Calculated properties

Task: estimate the r2SCAN result for an O atom (bonded to 2 In and 2 Zn; 3.82 Å from the defect) at interstitial H (charge -1; as H on metal; nearest metals Ga at 1.6 Å, Ga at 1.8 Å, Ga at 2.6 Å, Zn at 2.7 Å and Zn at 3.4 Å) in low-density non-crystalline InGaZnO₄ (mass density 5.24 g/cm³) (remark: such values missed their lab check; a learned potential made the glass; usually not the lowest form at this charge).
Answer: nuclear quadrupole coupling constant C_Q of ¹⁷O 2.52 MHz and η_Q 0.19